Simulation summary

alpha-Al2O3 in R-3c, Ca on Al's site next to F on O's site, charge -2, atom: Ca with 5 O at 2.11 to 2.42 Å and 1 F at 2.18 Å, part of the defect
functional: r2SCAN ΔSCF
remark: such values missed their lab check, which had only other elements
core-level Ca 2p binding-energy shift (relative to Ca on Al's site at charge -1): -0.70 eV
initial-state part of the Ca 2p shift (relative to Ca on Al's site at charge -1): -0.10 eV
final-state (screening) part of the Ca 2p shift (relative to Ca on Al's site at charge -1): -0.60 eV

Ru at the Σ13 (431)[-111] symmetric tilt grain boundary in fcc Cu, substituting for Cu, 1.02 solute atoms per nm²
functional: DFT (PBEsol)
remark: the functionals differ on the solute's moment
magnetic moment of the Ru solute: 0.00 μB

gaseous RhH(O)(CO)3
functional: ωB97M-V//ωB97X-D3(BJ)
remark: a species has a lower, rearranged form
ground-state spin multiplicity: 1

WO(NH2)3Cl + NH3 → WO(NH2)4 + HCl TS (protolysis, gas phase), on the singlet surface
functional: ωB97X-D3(BJ)
W-Cl distance (breaking bond): 3.84 Å
W-Cl Mayer bond order (breaking bond): 0.10
H-N distance (breaking bond): 1.53 Å
H-N Mayer bond order (breaking bond): 0.23
W-N distance (forming bond): 2.07 Å
W-N Mayer bond order (forming bond): 0.82

bare Al(111), surface Al atom (bonded to 6 Al, and to Cl of the adsorbate; 0.3 Å above the adsorbate-free surface's top heavy atom) beside the adsorbed product of the step TiCl4 → TiCl3* + Cl*, coverage 0.91 per nm²
functional: r2SCAN ΔSCF on r2SCAN+rVV10 geometries
remark: its lab check passed, but had no case like this; the product may have lower forms
core-level Al 2p3/2 binding energy (from the Fermi level, calibrated to one measured line): 73.06 eV
core-level Al 2p3/2 binding-energy shift (relative to the substrate's own line): 0.41 eV
initial-state part of the Al 2p3/2 shift (relative to the substrate's own line): 0.31 eV
final-state (screening) part of the Al 2p3/2 shift (relative to the substrate's own line): 0.10 eV

reaction Al(CH3)3* → Al(CH3)2* + CH3* on Al/Sc-terminated Al3Sc(111) precovered with 2.5 Me-amd per nm², 2.03 nm² cell, Me-amd: N,N'-dimethylacetamidinate
functional: harmonic transition-state theory on optB88-vdW//rev-vdW-DF2
remark: the same calculation in rev-vdW-DF2 missed its lab check on clean surfaces' barriers; the barrier may be too high, as the path starts above the reactants' lowest state; the surface itself rearranges; the layer rearranges into a higher form than its reference, and a lower one may exist
log10 of the backward rate constant in s⁻¹ (300 °C, per site at unit coverages): 4.7
log10 of the reaction probability per collision from the gas (300 °C, if the layer doesn't block it): -2.3

surface reaction CoI* ⟶ Co* + I* on the Co/Si-terminated CoSi2(110) slab
functional: harmonic transition-state theory on rev-vdW-DF2
remark: this method missed its lab check on barriers
log10 of the forward rate constant in s⁻¹ (200 °C): 9.2
log10 of the forward rate constant in s⁻¹ (300 °C): 9.7
log10 of the forward rate constant in s⁻¹ (400 °C): 10.0
log10 of the backward rate constant in s⁻¹ (300 °C, per site at unit coverages): 8.1

HfZrO4 in Pc, F on O's site next to interstitial H, on the O site with 1 Hf + 2 Zr neighbours at a mean 2.11 Å, net spin 0 μB at charge 0 and 1 μB at charge -1
functional: r2SCAN meta-GGA
remark: one charge is never the lowest (negative U); such values missed their lab check
relaxation energy (charge 0, from the geometry of charge -1): 0.96 eV
Huang Rhys factor (charge 0, from the geometry of charge -1): 36
effective phonon energy (charge 0, along the 0/-1 configuration coordinate): 21 meV
effective phonon energy (charge -1, along the 0/-1 configuration coordinate): 21 meV

polar o-HfO2 with 6.25% of the cations replaced by La and 1.56% of the O sites left vacant as compensation, (111)-oriented film at -2% epitaxial strain, biaxial, one Hf30La2O63 special quasirandom structure, uniform switching through the t-phase
functional: HSE06 on r2SCAN+rVV10 geometries
remark: not checked against measurements
switching barrier: 58.4 meV per formula unit

LaCl3 (10-10), reaction La* + Cl* + HNMe2(g) → La(NMe2)* + HCl(g) at a top La atom (originally bonded to 8 Cl), surface unit cell of 1.96 nm²
functional: rev-vdW-DF2//r2SCAN+rVV10
remark: not checked against measurements
reaction energy of the ligand's uptake: 1.39 eV

dissociation of adsorbed BH2OC(CH3)(CHC(CH3)(O)) into acac* and BH2* on Co(0001), acac: acetylacetonate
functional: harmonic transition-state theory on rev-vdW-DF2
remark: this method missed its lab check on barriers; a lower, chelated state may have been missed
log10 of the forward rate constant in s⁻¹ (200 °C): 4.2
log10 of the forward rate constant in s⁻¹ (300 °C): 5.8
log10 of the forward rate constant in s⁻¹ (400 °C): 7.0

reaction Ta((CH3)3CN)(N(CH3)2)2(NH)* → Ta((CH3)3CN)(N(CH3)2)(NH)* + N(CH3)2* on N-terminated ε-TaN(10-11)
functional: RPBE//rev-vdW-DF2
remark: this method puts whole depositions too far uphill
reaction energy (each species adsorbed separately): -1.44 eV

rhodium (100) surface, bare before adsorption, with 3.5 × 10¹⁴ H atoms/cm² adsorbed, surface unit cell of 1.15 nm²
functional: RPBE//r2SCAN+rVV10
remark: r2SCAN+rVV10 missed its lab check on level shifts
work function: 5.07 eV
change in work function from the unmodified surface: 0.15 eV

InGaZnO4 (R3m) with F on 1% of the O sites (4.9×10²⁰ cm⁻³), crystal with Ga and Zn in separate layers, periodic array of neutral dopants, site beside 1 Ga and 3 Zn, at the undoped r2SCAN lattice, site symmetry 3m
functional: r2SCAN meta-GGA
remark: not checked against measurements; another form is close in energy, and other methods may prefer it
lattice strain along c if the cell were freed: 0.204 %
lattice strain perpendicular to c if the cell were freed: 0.066 %
linear lattice strain per dopant density: 2.28 Å³
calculated change in the band gap from the dopants' lattice strain alone: -0.015 eV

isolated TiO2(101) slab of 6 cation layers cleaved from bulk anatase (I41/amd), 2×1 cell, bare, 2 Sc and 1 V_O per 39 Å² cell with Sc substituted for Ti, dopants in the outermost cation layer
functional: r2SCAN on r2SCAN+rVV10 geometries
remark: the same calculation in r2SCAN+rVV10 missed its lab check
segregation energy from the film's middle (negative if favorable): 0.008 eV per Sc

amorphous In-Zn-O with In:Zn = 2:1, In atom (bonded to 6 O; 2.67 Å from the defect) at two interstitial H from a split H2 (charge 0; as one H on metal and a hydroxyl; the metals nearest to either H are Zn at 1.6 Å, Zn at 1.7 Å, In at 2.6 Å, Zn at 2.6 Å and In at 2.6 Å)
functional: LAK on r2SCAN geometries
remark: such values missed their lab check, which had only other elements; a learned potential made the glass
quadrupole coupling C_Q of ¹¹⁵In: -269 MHz

zinc-blende GaAs in F-43m, Ag on Ga's site, charge -1, spin 1/2, about C1 symmetry, nucleus: Ga with 4 As at 2.43 to 2.47 Å, 2.43 Å from the atom with the most spin
functional: PBEsol on HSE06 geometries
remark: sensitive to the k-mesh; the isotropic part lacks core polarization
isotropic ⁶⁹Ga hyperfine coupling a: -11.8 MHz
axial ⁶⁹Ga hyperfine coupling b (A∥ = a + 2b): 2.14 MHz

N on Si's site near the interface of pseudomorphic Si0.75Ge0.25 on Si(001), 7.2 Å into the Si from interface 1
functional: HISS
remark: one site in one model; shallow levels aren't counted
stable charge with the Fermi level at the VBM of Si0.75Ge0.25: 1 e
stable charge with the Fermi level at the CBM of Si0.75Ge0.25: -1 e

hafnium silicate (HfSiO4) in I41/amd, No. 141, nickel substitutional on hafnium, charge -1, spin 3/2, about Cs symmetry, nucleus: O with 1 Si at 1.63 Å, 1 Ni at 2.10 Å and 1 Hf at 2.21 Å, 2.1 Å from the atom with the most spin, mean of 2 alike
functional: HSE06 hybrid DFT
isotropic ¹⁷O hyperfine coupling a: -27.9 MHz
axial ¹⁷O hyperfine coupling b (A∥ = a + 2b): -5.37 MHz
net spin on the atom (in its Voronoi cell): 0.087 electrons
net s spin on the atom (in its PAW sphere): 0.010 electrons
net p spin on the atom (in its PAW sphere): 0.076 electrons

quartz (silica) in P3221, No. 154, defect pair of a gallium substitutional on silicon and a magnesium substitutional on silicon, global-minimum configuration found for each charge state
functional: DD-r2SCAN
remark: depends on the cell's size; not checked against measurements
pressure coefficient of the transition level's height above the valence band (0/-1): 139 meV/GPa
pressure coefficient of the transition level's depth below the conduction band (0/-1): -10 meV/GPa

palladium monosilicide (PdSi) in Pnma, No. 62, MnP-type phase, cell edges b < a < c, stretched along [100] with zero transverse and shear stresses
functional: r2SCAN meta-GGA
distance between the Pd-Pd neighbours that the load stretches most (at 12.5% tensile strain): 3.207 Å

a-In–Ga–Zn–O with cation ratio In:Ga:Zn = 1:4:1, O atom (bonded to 1 In and 2 Ga; 2.87 Å from the defect) at an O vacancy holding one H (charge +1; as H on metal; the missing O was bonded to 1 In, 2 Ga and 1 Zn; nearest metals Ga at 1.8 Å, Zn at 2.1 Å, Ga at 2.3 Å, In at 2.4 Å and Ga at 3.5 Å)
functional: r2SCAN meta-GGA
remark: such values missed their lab check; a learned potential made the glass
quadrupole coupling C_Q of ¹⁷O: 5.74 MHz
field-gradient asymmetry η: 0.63

GaP (F-43m) with C on 6.25% of the Ga sites (1.5×10²¹ cm⁻³), periodic array of neutral dopants, at the undoped r2SCAN lattice, no spin-orbit coupling
functional: TASK on r2SCAN geometries
remark: not checked against measurements
shift of the valence band edge on doping (aligned at the host's cores): -0.051 eV
spectral weight kept by the valence band edge: 92 %
share of the valence band edge on C: 0.9 %
spin splitting of the valence band edge (minority minus majority): 0.031 eV
shift of the conduction band edge on doping (aligned at the host's cores): -0.096 eV
spectral weight kept by the conduction band edge: 68 %

MgF2 (110), reaction Mg* + 2 F* + 2 C2H6(g) → Mg vacancy + Mg(C2H5)2(g) + 2 HF(g) at a top Mg atom (originally bonded to 5 F), surface unit cell of 1.58 nm²
functional: rev-vdW-DF2//r2SCAN+rVV10
remark: r2SCAN+rVV10 missed its lab check on which materials etch
overall reaction energy per atom removed: 9.86 eV